Computed values

HSE06 ΔSCF on r2SCAN+rVV10 geometries gives a surface Ge atom (bonded to 2 Si and Ge, and to Si of the adsorbate; 1.9 Å below the adsorbate-free surface's top heavy atom) beside reacted Si2H6 (split into ClH3Si (with Cl from the slab, with no bond to the surface) and SiH3 (on Ge)) on Si0.5Ge0.5(100)-2×1 with 1 ML of Cl (one on every dimer atom) (coverage 0.82 per nm²) (remark: its lab check passed, but had no case like this; one random arrangement of the alloy; a 3p hole stands in for the 3d one; other products may be lower) a Ge 3d5/2 core ionization energy (relative to the vacuum level of the surface with no adsorbate, calibrated using one experimental peak) of 34.99 eV and a Ge 3d5/2 core-level shift with respect to the substrate line of -0.12 eV. r2SCAN ΔSCF on r2SCAN+rVV10 geometries predicts that a Ge atom (in Cl2Ge; bonded to 2 Cl, and to Ge of the surface) of reacted GeCl4 (split into Cl2Ge (on Ge) and 2 × Cl (on Ge)) on bare Ge(100), with buckled dimers (p(2×2)) (coverage 0.78 per nm²) (remark: its lab check passed, but had no case like this; a 3p hole stands in for the 3d one; other products may be lower; less sure, as electrons probably drifted into a level that the hole pulls down) has a Ge 3d5/2 core ionization energy (relative to the vacuum level of the surface with no adsorbate, calibrated using one experimental peak) of 35.27 eV, a Ge 3d5/2 core-level shift with respect to the substrate line of 1.47 eV and a final-state component of the Ge 3d5/2 CLS (referenced to the substrate line) of 0.57 eV.